First-principles data

Q: What does r2SCAN give for Ba2SrAu2Al2O5 in P1?
A: The rigidity modulus is 23 GPa and the E is 61 GPa.

Task: estimate the r2SCAN result for ordered Hf0.875Ti0.125O2 in P1.
Answer: rigidity modulus 102 GPa and E 252 GPa

Task: estimate the r2SCAN result for KGaPO4F in Pna21.
Answer: rigidity modulus 52 GPa and E 130 GPa

Task: estimate the r2SCAN result for Zn3Hg3Rb4Ge2Se12 in C2/c.
Answer: rigidity modulus 12 GPa and E 32 GPa

Q: What does r²SCAN+rVV10 give for ScTe3 in Cmcm?
A: The rigidity modulus is 22 GPa and the E is 58 GPa.

Task: estimate the r2SCAN result for LaBaO2 in I41/amd.
Answer: rigidity modulus 48 GPa and E 125 GPa

Task: estimate the r²SCAN+rVV10 result for SnRbCs4P3 in P21/c.
Answer: rigidity modulus 8.8 GPa and E 22.8 GPa

Q: What does r2SCAN give for gadolinium metaborate (GdB3O6) in C2/c?
A: The rigidity modulus is 45 GPa and the E is 121 GPa.

Task: estimate the r2SCAN result for CrNiSb2 in P-3m1.
Answer: rigidity modulus 49 GPa and E 125 GPa

Q: What does r²SCAN+rVV10 give for AgTlTe in Pnma?
A: The rigidity modulus is 12 GPa and the E is 32 GPa.

Q: What does r2SCAN give for MgTiRuSn in F-43m?
A: The rigidity modulus is 41.7 GPa and the E is 114 GPa.

Task: estimate the r2SCAN result for Mg4PdPt in I422.
Answer: rigidity modulus 35 GPa and E 90 GPa

Q: What does r2SCAN give for NbIn4 in Im-3m?
A: The rigidity modulus is 37 GPa and the E is 92 GPa.

Q: What does r²SCAN+rVV10 give for Ti2CoNdPbSrO9 in P3c1?
A: The rigidity modulus is 97 GPa and the E is 250 GPa.

Task: estimate the r²SCAN+U result for Mg5Ni8O13 in P3.
Answer: rigidity modulus 118 GPa and E 295 GPa

Task: estimate the PBEsol result for Sc4SiSe3 in I4/mmm.
Answer: rigidity modulus 55 GPa and E 136 GPa